Calculated properties

Q: What does r²SCAN+D3(BJ) give for Te on the Se site (site 4 of 5) in ordered W0.25Mo0.75S0.75Se1.25 [Pm] (1 in 10)?
A: The lattice parameter a is 5.648 Å, the b lattice parameter is 3.265 Å, the c is 12.98 Å, the average bond length at the dopant site (3 nearest neighbors) is 2.694 Å and the lattice volume change on a per-atom basis is 1.914 %.

Task: estimate the DFT-r2SCAN result for Zr2TiN2(0 0 1) surface [C2/m] (11.3 Å film).
Answer: DOS within ~0.2 eV of EF 0.538 states/eV per atom

Task: estimate the DFT-PBEsol result for a neutral As vacancy (site 1 of 6) in In2BAs3 [P3m1] (48-atom cell).
Answer: theoretical E_LUMO − E_HOMO 0.000 eV

Q: What does DFT-HSE06 give for antiperovskite Ba3SnO?
A: The theoretical E_LUMO − E_HOMO is 0.081 eV.

Task: estimate the PBEsol+D3(BJ) result for ordered In0.6Ga0.4As0.2Sb0.8(0 1 0) surface [Cm] (6.7 Å film) (remark: doubtful: it includes the strain energy of another functional's geometry).
Answer: specific surface energy 0.78 J m-2

Q: What does DFT-PBEsol give for caesium ozonide(0 0 1) surface [P21/c] (7.7 Å film)?
A: The mean NN distance is 1.755 Å, the distance between the top and bottom atomic planes of the slab is 6.236 Å and the shortest interatomic contact is 1.316 Å.

Q: What does DFT-HSE06 give for ZrRhZnIn [F-43m]?
A: The DOS within ~0.2 eV of EF is 0.316 states/eV per atom and the average Fermi velocity is 2.951 10⁵ m/s.

Task: estimate the PET-OMat-S (machine-learned potential) result for a neutral Ta vacancy (site 1 of 2) in YScTa2O8 [P2] (24-atom cell, from the pure elements).
Answer: formation energy E_f 17.34 eV

Q: What does DFT-PBEsol give for SrVSi2O7 [P21/m] (remark: doubtful: it relaxed to a cell whose proportions differ from the given one's by over 8%)?
A: The highest spin moment of any atom is 0.736 μB.

Task: estimate the TM result for a freestanding sheet of Hf3Se4Te2 [C2/m] (2 layers).
Answer: IP 4.97 eV

Task: estimate the SCAN+rVV10 result for a neutral In vacancy defect (site 4 of 6) in ordered In0.75Ga0.125Al0.125N [Pm] (32-atom cell, from the pure elements) (remark: doubtful: it includes the strain energy of another functional's geometry).
Answer: formation energy E_f 6.09 eV

Task: estimate the BLYP result for RbO4I(0 0 1) surface [I41/a] (9.7 Å film).
Answer: IP 7.58 eV

Task: estimate the DFT-PBEsol result for the (001) surface of In4Bi [C2/m] (11.0 Å film).
Answer: mean NN distance 3.170 Å, distance between the top and bottom atomic planes of the slab 9.841 Å and shortest interatomic contact 3.112 Å

Q: What does PET-OMat-S (machine-learned potential) give for a neutral V vacancy in VFe2Pt9 [P4/mmm] (48-atom cell, from the pure elements)?
A: The formation energy E_f is 1.90 eV.

Task: estimate the DFT-PBEsol result for Pb2HgF6 [Immm].
Answer: lowest Γ-point phonon frequency excluding acoustic modes (imaginary reported as negative) 55.10 cm^-1

Task: estimate the DFT-r2SCAN result for Fe on the Ge site (3-fold site) in ZrGe2N4 [R3m] (1 in 8).
Answer: lattice parameter a 6.014 Å, c 15.31 Å, average bond length at the dopant site (3 nearest neighbors) 1.883 Å and lattice volume change on a per-atom basis 0.222 %